1. C14H19NO4S [P21, #4]: r²SCAN+rVV10 DOS effective mass md* of the conduction band 4.8 mₑ, effective conduction band density of states (300 K) 2.6e+20 cm^-3, E_CB2 − E_CB1 0.00 eV, hole effective mass 9.1 mₑ, hole DOS effective mass 12 mₑ, valence-band effective DOS at 300 K 9.9e+20 cm^-3
2. Fr3Sb2Cl9 [P-3m1]: r²SCAN+rVV10 DOS effective mass md* of the conduction band 2.7 mₑ, effective conduction band density of states (300 K) 1.1e+20 cm^-3, E_CB2 − E_CB1 0.00 eV, hole effective mass 0.92 mₑ, hole DOS effective mass 1.0 mₑ, valence-band effective DOS at 300 K 2.6e+19 cm^-3